Simulation summary

rhombohedral Tl6PuO12 (thallium plutonium oxide) (space group R-3, No. 148) / r²SCAN / ΔHf -1.15 eV atom⁻¹
rhombohedral CaTiF6 (calcium titanium fluoride) (space group R-3, No. 148) / r2SCAN shifted to the HSE06 gap / E_onset (direct absorption, α = 1/μm) 7.25 eV / calculated onset–gap separation (E_onset − E_gap) 0.09 eV / E_onset (direct absorption, α = 10/μm) 7.59 eV / 589 nm absorption coefficient due to k-conserving transitions 0.00 per μm / photovoltaic efficiency limit of a 0.5 μm film from direct optical transitions 0.0 %